orthorhombic As1 F5 N2 (Immm, #71) by r²SCAN+D3(BJ) => cell volume per atom 15.6 Å3/atom
trigonal Mg1 Pd3 Pt2 (P-3m1, #164) by r2SCAN meta-GGA => density 13.29 g/cm3, average distance from each atom to its closest neighbor 2.672 Å, unit-cell parameter a 4.429 Å, c-axis lattice parameter 5.395 Å, mean distance d_avg of the 14 nearest atoms from the Pt site 2.884 Å